DFT-r2SCAN predicts that a Ga atom (bonded to 5 O; 3.52 Å from the defect) at interstitial H (charge -1; as H on metal; nearest metals Ga at 1.7 Å, In at 1.9 Å, Ga at 3.1 Å, Ga at 3.2 Å and In at 3.2 Å) in amorphous ternary oxide containing indium and gallium in a mole ratio of 1 to 2 (remark: not checked against measurements; a learned potential made the glass; usually not the lowest form at this charge; includes a lasting rearrangement of the glass; without the cell's charged background, about 0.2 eV higher per unit of positive charge; with the core hole its sign may differ) has an initial-state Ga 1s core-level shift (CLS) from the mean Ga binding energy in the defect-free film of -0.09 eV and a defect-induced initial-state shift in the Ga 1s binding energy of the same atom of -0.03 eV.